[r2SCAN+rVV10] non-crystalline Al2O3 with 7.2 F atoms per square nanometre, reaction Al* + 3 F* + Ga(NMe2)3(g) → Al vacancy + AlF2(NMe2)(g) + GaF(NMe2)2(g) at a top Al atom (originally bonded to 2 O and 2 F), 1.11 nm² cell (remark: this method missed its lab check on which materials etch; one patch of a glass that a learned potential made; the surface is metastable, as it has a lower form): total reaction energy per atom removed = 3.48 eV
[rev-vdW-DF2//r2SCAN+rVV10] fluorinated wurtzite ZnO(10-10), with 11.9 F per nm², reaction Zn* + 2 F* + HCl(g) → Zn vacancy + ZnFCl(g) + HF(g) at a top Zn atom (originally bonded to 4 F and 1 O), 1.34 nm² cell (remark: r2SCAN+rVV10 missed its lab check on which materials etch; the surface is metastable, as it has a lower form): total reaction energy per atom removed = 1.60 eV
[rev-vdW-DF2//r2SCAN+rVV10] ScF3(100) surface at a six-coordinate site, reaction Sc* + 3 F* + Al(CH3)3(g) → Sc vacancy + ScF2(CH3)(g) + AlF(CH3)2(g) at a top Sc atom (originally bonded to 6 F), 1.62 nm² cell (remark: r2SCAN+rVV10 missed its lab check on which materials etch; includes a rearrangement of the surface; the vacancy's form may be peculiar to r2SCAN+rVV10): total reaction energy per atom removed = 4.86 eV
[RPBE//r2SCAN+rVV10] β-ZrF4 (100) facet, reaction Zr* + 4 F* + 2 Al(CH3)3(g) → Zr vacancy + ZrF2(CH3)2(g) + 2 AlF(CH3)2(g) at a top Zr atom (originally bonded to 6 F), 1.54 nm² cell (remark: r2SCAN+rVV10 missed its lab check on which materials etch): total reaction energy per atom removed = 1.28 eV
[HSE06-D3(BJ)//r2SCAN+rVV10] NiCl2 (10-14) surface, reaction Ni* + 2 Cl* + Hacac(g) → Ni vacancy + NiCl(acac)(g) + HCl(g) at a top Ni atom (originally bonded to 5 Cl), 1.44 nm² cell (remark: r2SCAN+rVV10 missed its lab check on which materials etch): total reaction energy per atom removed = 3.03 eV
[rev-vdW-DF2//r2SCAN+rVV10] HfF4 in amorphous form, reaction Hf* + 4 F* + 3 Al(CH3)3(g) → Hf vacancy + HfF(CH3)3(g) + 3 AlF(CH3)2(g) at a top Hf atom (originally bonded to 6 F), 1.39 nm² cell (remark: r2SCAN+rVV10 missed its lab check on which materials etch; one site of one small amorphous model): total reaction energy per atom removed = 2.97 eV
[rev-vdW-DF2//r2SCAN+rVV10] bulk CdF2 (Fm-3m), etch reaction CdF2(s) + Hhfac(g) → CdF(hfac)(g) + HF(g) (remark: only r2SCAN+rVV10 has a lab check's verdict): total reaction energy per atom removed = 2.23 eV
[RPBE//r2SCAN+rVV10] fluorinated monoclinic ZrO2(-111), with 18.0 F per nm², reaction Zr* + 4 F* + 2 Zn(C2H5)2(g) → Zr vacancy + ZrF2(C2H5)2(g) + 2 ZnF(C2H5)(g) at a top Zr atom (originally bonded to already come out onto the surface, 6.4 Å from its site, and has 6 F), in a rebuilt form of the surface, 1.33 nm² cell (remark: r2SCAN+rVV10 missed its lab check on which materials etch; the surface has many rebuilt forms, and lower ones may exist; the surface is metastable, as it has a lower form): total reaction energy per atom removed = 3.43 eV
[RPBE//r2SCAN+rVV10] ZnF2 (110) surface, reaction Zn* + 2 F* + CH3OH(g) → Zn vacancy + ZnF(OCH3)(g) + HF(g) at a top Zn atom (originally bonded to 5 F), 1.65 nm² cell (remark: r2SCAN+rVV10 missed its lab check on which materials etch): total reaction energy per atom removed = 2.21 eV
[HSE06-D3(BJ)//r2SCAN+rVV10] AlF3 in amorphous form, reaction Al* + 3 F* + 3 SiCl4(g) → Al vacancy + AlCl3(g) + 3 SiFCl3(g) at a top Al atom (originally bonded to 5 F), 1.39 nm² cell (remark: r2SCAN+rVV10 missed its lab check on which materials etch; one site of one small amorphous model): total reaction energy per atom removed = 3.09 eV
[RPBE//r2SCAN+rVV10] bulk In2O3 (Ia-3), etch reaction 1/2 In2O3(s) + 3 HCOOH(g) → In(HCOO)3(g) + 1.5 H2O(g) (remark: only r2SCAN+rVV10 has a lab check's verdict): total reaction energy per atom removed = -0.40 eV
[r2SCAN+rVV10] ZrF4 in amorphous form, reaction Zr* + 4 F* + CH4(g) → Zr vacancy + ZrF3(CH3)(g) + HF(g) at a top Zr atom (originally bonded to 6 F), 1.39 nm² cell (remark: this method missed its lab check on which materials etch; one site of one small amorphous model): total reaction energy per atom removed = 5.36 eV
[rev-vdW-DF2//r2SCAN+rVV10] fivefold site of GaF3(01-12), reaction Ga* + 3 F* + 2 H(Me2amd)(g) → Ga vacancy + GaF(Me2amd)2(g) + 2 HF(g) (Me2amd = N,N'-dimethylacetamidinate) at a top Ga atom (originally bonded to 5 F), 2.01 nm² cell (remark: r2SCAN+rVV10 missed its lab check on which materials etch): total reaction energy per atom removed = 3.33 eV
[ωB97M-V//r2SCAN+rVV10] chlorine-terminated m-HfO2(-111) with a Cl surface density of 9.2 nm⁻², reaction Hf* + 4 Cl* + 2 HBr(g) → Hf vacancy + HfCl2Br2(g) + 2 HCl(g) at a top Hf atom (originally bonded to 4 O and 3 Cl), 1.31 nm² cell (remark: r2SCAN+rVV10 missed its lab check on which materials etch; includes the strain of a crowded layer; may include a rearrangement of the surface): total reaction energy per atom removed = 1.78 eV
[HSE06-D3(BJ)//r2SCAN+rVV10] clean β-Ga2O3(010), reaction Ga* + 3 Hacnac(g) → Ga vacancy holding 3 H + Ga(acnac)3(g) (acnac = 4-iminopent-2-en-2-olate) at a top Ga atom (originally bonded to 3 O), 1.37 nm² cell (remark: r2SCAN+rVV10 missed its lab check on which materials etch; the surface is metastable, as it has a lower form): total reaction energy per atom removed = -3.39 eV
[rev-vdW-DF2//r2SCAN+rVV10] fluorinated rutile SnO2(110) (9.3 F/nm²), reaction Sn* + 4 F* + 3 SiH4(g) → Sn vacancy + SnH3F(g) + 3 SiH3F(g) at a top Sn atom (originally bonded to 5 O and 1 F), 1.29 nm² cell (remark: r2SCAN+rVV10 missed its lab check on which materials etch; sensitive to the slab's thickness): total reaction energy per atom removed = 2.34 eV
[rev-vdW-DF2//r2SCAN+rVV10] MgF2 (110) surface, reaction Mg* + 2 F* + CH4(g) → Mg vacancy + MgF(CH3)(g) + HF(g) at a top Mg atom (originally bonded to 5 F), 1.58 nm² cell (remark: r2SCAN+rVV10 missed its lab check on which materials etch): total reaction energy per atom removed = 7.38 eV
[r2SCAN+rVV10] ZnCl2 (bulk) (Pna21), etch reaction ZnCl2(s) + CH4(g) → ZnCl(CH3)(g) + HCl(g): total reaction energy per atom removed = 2.99 eV
[RPBE//r2SCAN+rVV10] bulk LaF3 (P-3c1), etch reaction LaF3(s) + 3 C2H6(g) → La(C2H5)3(g) + 3 HF(g) (remark: only r2SCAN+rVV10 has a lab check's verdict): total reaction energy per atom removed = 10.85 eV
[rev-vdW-DF2//r2SCAN+rVV10] InF3 (bulk) (R-3c), etch reaction InF3(s) + 2 C2H6(g) → InF(C2H5)2(g) + 2 HF(g) (remark: only r2SCAN+rVV10 has a lab check's verdict): total reaction energy per atom removed = 4.22 eV
[r2SCAN+rVV10] BaF2 (111) surface, reaction Ba* + 2 F* + 2 Sn(acac)2(g) → Ba vacancy + Ba(acac)2(g) + 2 SnF(acac)(g) at a top Ba atom (originally bonded to 7 F), 1.48 nm² cell (remark: this method missed its lab check on which materials etch): total reaction energy per atom removed = 5.08 eV
[HSE06-D3(BJ)//r2SCAN+rVV10] SnF4 (bulk) (I4/mmm), etch reaction SnF4(s) + Hacac(g) → SnF3(acac)(g) + HF(g) (remark: only r2SCAN+rVV10 has a lab check's verdict): total reaction energy per atom removed = 1.28 eV